Computed values

intermetallic CuNbMo<sub>14</sub> (Cmmm, #65), at 8 GPa / PBEsol / density of electronic states g(E) within roughly 0.4 eV on either side of the Fermi level 0.671 states/eV per atom
IrCoNi4Al6 (I4mm) / LDA / density of electronic states g(E) within roughly 0.4 eV on either side of the Fermi level 0.489 states/eV per atom
Ge2Si5C5Sn2 (R3m) / PBEsol / density of electronic states g(E) within roughly 0.4 eV on either side of the Fermi level 0.144 states/eV per atom
Ag2ZnAlTe4 (C2, monoclinic) / HSE06 / density of electronic states g(E) within roughly 0.4 eV on either side of the Fermi level 0.478 states/eV per atom
ZrTeSe (P-3m1), on the lattice of PdTeSe / vdW-DF-cx / density of electronic states g(E) within roughly 0.4 eV on either side of the Fermi level 0.394 states/eV per atom
TiCr<sub>2</sub>AlC<sub>2</sub> (titanium chromium aluminum carbide) (P6<sub>3</sub>/mmc, #194) / r2SCAN / density of electronic states g(E) within roughly 0.4 eV on either side of the Fermi level 0.511 states/eV per atom / spin polarization ratio near the Fermi energy 31.00 % / largest local magnetic moment (spin contribution) 1.528 μB
Ba3Sr3Ir3Al2Ga (Cm), -1.6% uniaxial strain along [010] / LDA / density of electronic states g(E) within roughly 0.4 eV on either side of the Fermi level 0.823 states/eV per atom
Ba<sub>2</sub>Au<sub>3</sub>P<sub>3</sub> (barium gold phosphide) (Immm, #71) / PBEsol / density of electronic states g(E) within roughly 0.4 eV on either side of the Fermi level 0.398 states/eV per atom
HfZrNb6N8 (Fmmm) / OFR2 / density of electronic states g(E) within roughly 0.4 eV on either side of the Fermi level 0.444 states/eV per atom
Mn5B2 (C2/c), +1% uniaxial strain along [010] / HSE12s (remark: doubtful: the result may owe much to the strain of another method's geometry) / density of electronic states g(E) within roughly 0.4 eV on either side of the Fermi level 0.330 states/eV per atom / spin polarization ratio near the Fermi energy -31.10 % / largest local magnetic moment (spin contribution) 3.422 μB
FeSn2 (Fddd) / BLYP / density of electronic states g(E) within roughly 0.4 eV on either side of the Fermi level 0.699 states/eV per atom / spin polarization ratio near the Fermi energy -23.21 % / largest local magnetic moment (spin contribution) 2.053 μB; vs experimental value: FeSn2 (C16 (CuAl2 type), I4/mcm): ordered moment 1.64 μB (for Fe, 5 K)
RuIr<sub>3</sub>O<sub>8</sub> (ruthenium iridium oxide) (Immm, #71), ε<sub>biax</sub> = -1% in the (100) plane / vdW-DF / density of electronic states g(E) within roughly 0.4 eV on either side of the Fermi level 0.503 states/eV per atom / strain energy 2.962 meV atom⁻¹ / mean biaxial stress (tension positive) -4.479 GPa